LiBC in P6$_3$/mmc, hexagonal
functional: HSE06
formation energy per atom: -0.41 eV per atom

MgZn2-type ZrRu$_2$, (20-23) slab
functional: r2SCAN
surface energy σ: 2.63 J m⁻²

SnGe$_4$Te$_5$ in Cm, monoclinic
functional: r2SCAN+rVV10
V/N: 28.1 A^3/atom

θ-Ni$_2$Si
functional: r2SCAN
net magnetic moment μ: 0.00 μB per atom

Be$_2$PO$_3$N in P2$_1$/m, monoclinic, temperature: 300
functional: r2SCAN
largest eigenvalue of κ$_{lat}$ (r2SCAN, phonon BTE, T = 300 K): 88.10 W/m·K
average lattice thermal conductivity κ$_L$ at 300 K without isotope scattering (Boltzmann transport equation, r2SCAN): 47.66 W/m·K
relative weight of four-phonon processes in the scattering of heat-conducting phonons at 300 K (r2SCAN Boltzmann transport): 4.0 %
phonon mean free path at 50% cumulative lattice thermal conductivity at 300 K (BTE, r2SCAN): 75.2 nm
lattice thermal conductivity κ$_a$ at 300 K from r2SCAN BTE calculations: 28.65 W/m·K
b-axis lattice thermal conductivity at 300 K from the Boltzmann transport equation with r2SCAN: 88.10 W/m·K

aluminum molybdenum oxide AlMoO$_3$ in R3c, rhombohedral, temperature: 300, grain: 20, mass of: Al, mass: 96.0
functional: Boltzmann equation in PET-OMat, on a structure that the potential relaxed and DFT didn't, with Al's mass set to 96
wave-like tunneling fraction of κ$_L$ at 300 K from the Boltzmann transport equation with a machine learning potential and one element's atomic mass altered: 3.32 %
4ph share of the total scattering rate of heat-carrying phonons at 300 K (phonon BTE with an ML potential, mass substitution on one element): 6.8 %
κ-weighted median phonon MFP at 300 K with mass substitution on one element (Boltzmann transport, ML force field): 51.7 nm
phonon BTE thermal conductivity in the a direction at 300 K from an ML potential with a modified mass for one atomic species: 10.49 W/m·K
κ$_{ph}$,b (300 K, BTE with an ML potential, modified mass for one atomic species): 10.49 W/m·K
lattice thermal conductivity along the c axis at 300 K (BTE, machine-learning potential) with the atomic mass of one element changed: 11.22 W/m·K

Mg-Nb-Ru-In compound MgNbRuIn in F-43m, cubic
functional: r2SCAN+rVV10
bulk modulus K: 156 GPa

SnGeO$_3$ in R-3, rhombohedral
functional: TASK
calculated TASK lowest direct band gap minus fundamental band gap: 0.49 eV

Y$_3$ONS$_2$ in R3m, rhombohedral
functional: HSE06
V/N: 18.9 A^3/atom

titanium tin oxide TiSnO$_3$ in R3m, rhombohedral
functional: r2SCAN
formation energy per atom: -2.44 eV per atom

barium hafnium oxide Ba$_3$Hf$_2$O$_7$ in I4/mmm, tetragonal
functional: HSE06
calculated E$_g$: 5.19 eV

sodium bismuth chloride NaBiCl$_4$ in P2/c, monoclinic
functional: r2SCAN+rVV10
pressure dependence of the mean index of refraction d⟨n⟩/dP: 26.39 10⁻³ per GPa
max. stress optical coefficient (SOC): 32.4 per TPa
maximum acousto-optic figure of merit M$_2$ for longitudinal waves: 29.15 10⁻¹⁵ s³/kg
highest value of the Brillouin figure n⁷p²/(ρv): 515 10⁻⁹ m² s/kg